Computed values

According to optB88-vdW, the point defect Al(Co)^{0} in hexagonal CoAl3 (P6_3/mmc) (32-atom host supercell) has a mean density of states in a window of roughly ±0.4 eV centred on E_F of 0.336 states/eV per atom. At the PBEsol level, orthorhombic In5Sb3S3 (Pmm2) shows a R(589 nm) of 36.66 %, a refractive index at 589 nm of 3.747, an Im(ñ) at 589 nm of 1.063, a refractive index at 193 nm of 1.051 and an Im(ñ) at 193 nm of 1.808. According to HSE03, a sheet of BiSbTe3 (R3m) (3 layers) (remark: doubtful) has a valence band maximum below the vacuum level of 5.09 eV. At the PBEsol level, a (001)-oriented surface of orthorhombic Sc2S3 (Fddd) (21.8 Å thick layer) shows an electron affinity χ of 4.44 eV. According to r2SCAN, La5CoIn (P4/mmm) has a mean density of states in a window of roughly ±0.4 eV centred on E_F of 1.081 states/eV per atom. At the r²SCAN+rVV10 level, the point defect Sb(In) in blue gold (AuIn2) (site fraction 1/16) shows a mean density of states in a window of roughly ±0.4 eV centred on E_F of 0.315 states/eV per atom. At the mBEEF level, the point defect V(Hf)^{0} in tetragonal Y2HfRh2 (P4/mbm) (30-atom host supercell) shows a mean density of states in a window of roughly ±0.4 eV centred on E_F of 0.697 states/eV per atom. According to r²SCAN+SOC, a neutral V vacancy (next to 7 Mo and 7 V) in V3Mo2 (R-3m) (35-atom cell) has a mean density of states in a window of roughly ±0.4 eV centred on E_F of 0.914 states/eV per atom. At the HSE06 level, a (100)-cut slab of Al2BP3 (thickness: approx. 7 Å, indexing: ordered cell, substitution: As for outermost P) shows a valence band maximum below the vacuum level of 5.83 eV. At the r²SCAN+rVV10+SOC level, the point defect Cu(Pd) in rhombohedral Pd3AuSn2Sb6 (R-3) (site fraction 1/6) shows a mean density of states in a window of roughly ±0.4 eV centred on E_F of 0.425 states/eV per atom. At the HSE06 level, a (11-20)-oriented surface of rhombohedral Y3C2 (R-3m) (3.6 Å thick layer) (remark: doubtful: it includes the strain energy of another functional's geometry) shows a surface energy per unit area of 1.19 J m-2. At the LDA level, a (100)-oriented surface of tetragonal MgY2Cu2 (P4/mbm) (7.6 Å thick layer) (remark: doubtful: it includes the strain energy of another functional's geometry) shows a surface energy per unit area of 1.58 J m-2.